Computed values

Crystal & Method & Remark & Thermodynamic threshold energy at 0 K [eV] \\
\hline
gas-phase dissociative electron attachment e⁻ + GaH2(NHMe) → GaH2⁻ + NHMe & CCSD(T)//ωB97X-D3(BJ) & not checked against measurements & 2.59 \\
gas-phase dissociative ionization e⁻ + AgMe → Ag⁺ + CH3 + 2 e⁻ & r²SCAN-D4//ωB97X-D3(BJ) & not checked against measurements & 9.53 \\